Calculated properties

InN (indium mononitride), indium-site cadmium (CdIn) by DFT-r2SCAN => distance from the Cd atom to its nearest neighbour, N (charge -1) 2.25 Å, displacement of the Cd atom from the lattice site (charge -1) 0.01 Å
Al$_3$YN$_4$ (space group Cm, #8), yttrium-site cadmium (CdY), atomically ordered alloy by DFT-r2SCAN (remark: this charge state isn't settled) => distance from the Cd atom to its nearest neighbour, N (charge +3) 2.10 Å, displacement of the Cd atom from the lattice site (charge +3) 0.38 Å, distance from the Cd atom to its nearest neighbour, N (charge +2) 2.05 Å, displacement of the Cd atom from the lattice site (charge +2) 0.60 Å, distance from the Cd atom to its nearest neighbour, N (charge 0) 2.15 Å, displacement of the Cd atom from the lattice site (charge 0) 0.15 Å